PET-OMAD-S (machine-learned potential) predicts that GaLuO3 in P63/mmc ((0001) in-plane biaxial strain of +0.5%) has a lowest optical phonon frequency at Γ (imaginary shown as negative) of 68.09 cm⁻¹.

DFT (PBE) predicts that Zn2STe in P-4m2 ((110) in-plane biaxial strain of -0.75%) has a lowest optical phonon frequency at Γ (imaginary shown as negative) of 65.78 cm⁻¹.

r2SCAN meta-GGA predicts that filled skutterudite Ru4CeP12 has a lowest optical phonon frequency at Γ (imaginary shown as negative) of 83.85 cm⁻¹.

r2SCAN meta-GGA predicts that a sheet of TaS2 has a lowest optical phonon frequency at Γ (imaginary shown as negative) of 223.6 cm⁻¹.